Computed values

Calculations on the reaction CCHC(C)CHO* → CCHC(C)CO* + H* on Ru(10-11) with optB88-vdW//rev-vdW-DF2 (remark: not checked against measurements) yield a reaction energy (each species adsorbed separately) of 0.19 eV.

With rev-vdW-DF2, we obtain for TiBr3_ad → TiBr2_ad + Br_ad on Al-terminated γ-TiAl (110) (remark: this method puts whole depositions too far uphill) a reaction energy (each species adsorbed separately) of 0.26 eV.

With r²SCAN+rVV10//rev-vdW-DF2, we obtain for splitting of NH2NH* into co-products NH2* and NH* on the (111) face of iridium (remark: not checked against measurements) a reaction energy (each species adsorbed separately) of -1.12 eV.

With rev-vdW-DF2, we obtain for the fragmentation of adsorbed SiF3CH3 into CH3 and SiF3 adspecies on Si-terminated t-MoSi2(112) (remark: not checked against measurements) a reaction energy (each species adsorbed separately) of -0.83 eV.

Calculations on the decomposition of surface-bound CHCHO to surface-bound CCHO and hydrogen adatom on Mo(321) with optB88-vdW//rev-vdW-DF2 (remark: not checked against measurements) yield a reaction energy (each species adsorbed separately) of -0.60 eV.

With r²SCAN+rVV10//rev-vdW-DF2, we obtain for the H-loss step Si2H6* → SiH3SiH2* + H* on the ScSi(010) slab (Sc/Si-terminated, bulk cell edges c < a < b) (remark: not checked against measurements) a reaction energy (each species adsorbed separately) of -0.36 eV.

Calculations on Ti(NH2)I4(ads) → Ti(NH)I4(ads) + H(ads) on TiN(100) with mixed N/Ti termination with r²SCAN+rVV10//rev-vdW-DF2 (remark: this method puts whole depositions too far uphill) yield a reaction energy (each species adsorbed separately) of 0.60 eV.

Calculations on the reaction Ti(CH3CH(CH2)O)(CH3CH(CH3)O)* → Ti(CH3CH(CH3)O)* + CH3CH(CH2)O* on Si/Ti-terminated C54-TiSi2(131) (axes a < b < c) with RPBE//rev-vdW-DF2 (remark: this method puts whole depositions too far uphill) yield a reaction energy (each species adsorbed separately) of 0.84 eV.

Calculations on the reaction O-H* + MoCl5 → O-MoCl4* + HCl at a full inhibitor layer of butanethiol (bound by BuSH + OH* → C4H9S* + H2O; 2.7 per nm²), less one molecule per cell, on amorphous TiO2 with 4.1 OH per nm² (1.46 nm² cell) with r²SCAN+rVV10 (remark: not checked against measurements; one patch of a glass that a learned potential made; other bonds change too; the separated products may be too high) yield a reaction energy (from the separated reactants to the separated products) of -1.22 eV.

Calculations on the formation of MoON* and HCl* from MoONCl* and H* on the (001) facet of β-Mo2N terminated by both molybdenum and nitrogen with r²SCAN+rVV10//rev-vdW-DF2 (remark: this method puts whole depositions too far uphill) yield a reaction energy (each species adsorbed separately) of 2.44 eV.

Calculations on the etch step (*Ge)2(*SiH)SiH + H2O2(g) → (*Ge)2SiH(OH) + *SiH(OH) (H2O2 breaking the Si-Si dimer bond; Ge in place of two of the site's Si neighbours) on H-terminated Si(100)-(2×1), one H per dimer atom (surface area of 1.18 nm² per cell) with HSE06-D3(BJ)//r²SCAN+rVV10 (remark: not checked against measurements; other bonds change too) yield a reaction energy (from the separated reactants to the product) of -4.92 eV.

With r²SCAN+rVV10//rev-vdW-DF2, we obtain for the decomposition of surface-bound SiH2Cl2 to surface-bound SiHCl2 and hydrogen adatom on Rh(211) (remark: not checked against measurements; the slab's lower magnetic state isn't used) a reaction energy (each species adsorbed separately) of -1.97 eV.